DFT results

compound, space group, case, method, substitutional energy [eV]
MnPdNiAu, I-4m2, "Pt substitutional on Ni, 1/8 substitution", MACE-MPA-0 (machine-learned potential), -0.37